1. SnWO5 [Pm, No. 6]: DFT (PBEsol) minimum optical phonon frequency ω_min at the Γ point (imaginary modes negative) -117.5 cm⁻¹
2. TiTaAl2 [Amm2, No. 38]: PET-MAD-S 1.6 (machine-learned potential) minimum optical phonon frequency ω_min at the Γ point (imaginary modes negative) 60.68 cm⁻¹
3. Y2Cr2O3S3 [P-4m2, No. 115]: MACE-MPA-0 (machine-learned potential) minimum optical phonon frequency ω_min at the Γ point (imaginary modes negative) -153.9 cm⁻¹
4. CuPt-ordered In0.5Ga0.5Sb: DFT (PBEsol) minimum optical phonon frequency ω_min at the Γ point (imaginary modes negative) 35.00 cm⁻¹
5. ordered Mg0.25Zn0.75Se [Pmm2, No. 25]: PBE+D3(BJ) minimum optical phonon frequency ω_min at the Γ point (imaginary modes negative) 56.96 cm⁻¹
6. Zr5SiN8 [F-43m, No. 216]: PET-OMAD-S (machine-learned potential) minimum optical phonon frequency ω_min at the Γ point (imaginary modes negative) 69.21 cm⁻¹
7. NiHg4 [Im-3m], at 4.5 GPa: DFT (PBEsol) minimum optical phonon frequency ω_min at the Γ point (imaginary modes negative) 30.74 cm⁻¹
8. Li2MgSn [P4/mmm, No. 123]: PBE+D3(BJ) minimum optical phonon frequency ω_min at the Γ point (imaginary modes negative) 134.1 cm⁻¹
9. ScZnInO4 [R3m, No. 160]: MACE-MPA-0+D3(BJ) (machine-learned potential) minimum optical phonon frequency ω_min at the Γ point (imaginary modes negative) 76.87 cm⁻¹
10. ZnSiN2 [P3m1, No. 156], uniaxial [0001] strain of +0.5%: PET-OMAD-S (machine-learned potential) minimum optical phonon frequency ω_min at the Γ point (imaginary modes negative) 167.7 cm⁻¹
11. RbNaH2O2 [Pm, No. 6]: SevenNet-0 (machine-learned potential) minimum optical phonon frequency ω_min at the Γ point (imaginary modes negative) 71.16 cm⁻¹
12. KLiSO4 [P63]: DFT (PBE) minimum optical phonon frequency ω_min at the Γ point (imaginary modes negative) 44.62 cm⁻¹, ε∞ (isotropic average) 2.217, static refractive index n(0) averaged over directions 1.489, ne − no 0.001; vs lab value: refractive index 1.4697 (single crystal, at 656 nm, in the basal plane), size of the birefringence 0.0006 (II, at 546.1 nm)
13. RuCo2Si6 [P-3m1, No. 164]: MACE-MPA-0 (machine-learned potential) minimum optical phonon frequency ω_min at the Γ point (imaginary modes negative) 79.82 cm⁻¹
14. Mg2SiO4 [P-3m1, No. 164]: MACE-MPA-0 (machine-learned potential) minimum optical phonon frequency ω_min at the Γ point (imaginary modes negative) 138.2 cm⁻¹
15. SiGe [Pmma], +1.2% biaxial strain in the (100) plane: PET-MAD-S 1.6 (machine-learned potential) minimum optical phonon frequency ω_min at the Γ point (imaginary modes negative) 113.2 cm⁻¹
16. ZnCdO2 [P4/mmm], +3.6% biaxial strain in the (100) plane: DFT (PBEsol) minimum optical phonon frequency ω_min at the Γ point (imaginary modes negative) -169.2 cm⁻¹
17. Na2O [Pn-3m, No. 224]: SevenNet-0 (machine-learned potential) minimum optical phonon frequency ω_min at the Γ point (imaginary modes negative) -95.15 cm⁻¹
18. zinc-blende SiC, +1% (001) biaxial strain: PET-OMat-S (machine-learned potential) minimum optical phonon frequency ω_min at the Γ point (imaginary modes negative) 762.8 cm⁻¹
19. rutile SnO2, +3% uniaxial deformation along [001], cell otherwise fixed: SevenNet-0 (machine-learned potential) minimum optical phonon frequency ω_min at the Γ point (imaginary modes negative) 125.9 cm⁻¹
20. Sc3B5As8 [Pm, No. 6]: PET-MAD-S 1.6 (machine-learned potential) minimum optical phonon frequency ω_min at the Γ point (imaginary modes negative) 62.16 cm⁻¹
21. ordered Cd0.25Zn0.75Se [Amm2, No. 38]: SevenNet-l3i5 (machine-learned potential) minimum optical phonon frequency ω_min at the Γ point (imaginary modes negative) 22.38 cm⁻¹
22. Fe4CoNi5 [P4/mmm]: EAM (force field) minimum optical phonon frequency ω_min at the Γ point (imaginary modes negative) 64.14 cm⁻¹
23. CdZn5Se3Te3 [P3m1, No. 156]: PET-OMAD-S+D3(BJ) (machine-learned potential) minimum optical phonon frequency ω_min at the Γ point (imaginary modes negative) 21.95 cm⁻¹
24. ordered In0.2Ga0.8Bi [R3m, No. 160]: PET-OMat-S (machine-learned potential) minimum optical phonon frequency ω_min at the Γ point (imaginary modes negative) 17.69 cm⁻¹